With HSE06+rVV10 on r2SCAN+rVV10 geometries, we obtain for one In atom on free-standing monolayer 1H-MoS2 with one S vacancy in the top face, under 4% biaxial tensile strain (remark: the same calculation in r2SCAN+rVV10 missed its lab check) an energy relative to an adatom on the pristine sheet at its deepest site of -1.16 eV and a relative energy of the pass-through transition state (zero: adatom on pristine sheet) of 2.96 eV.
Calculations on one Cl atom on free-standing graphene with a six-atom hole (one ring) whose 6 rim atoms are replaced by N with HSE06-D3(BJ) on r2SCAN+rVV10 geometries (remark: r2SCAN+rVV10 missed the one such barrier measured; partly strain, at r2SCAN+rVV10's lattice constant) yield an ETS for crossing the sheet vs an adatom on the pristine sheet of 0.83 eV.
With r2SCAN+rVV10, we obtain for single In atom on free-standing ML 1H-WSe2 with a pair of nearest-neighbour vacant Se columns (remark: this method missed its lab check; the highest hop lies on one face, not in the crossing) a relative energy of the pass-through transition state (zero: adatom on pristine sheet) of -0.65 eV.